With ωB97M-V//ωB97X-D3(BJ), we obtain for gaseous W(O)Et4 (name: tetraethyloxotungsten) a C 2p character of the vertically ionized orbital of 54 %, a W 5d character of the vertically ionized orbital of 19 %, an O 2p character of the vertically ionized orbital of 13 %, a H 1s character of the vertically ionized orbital of 8 % and a root-mean-square orbital radius r_rms of the electron removed by vertical ionization of 2.1 Å.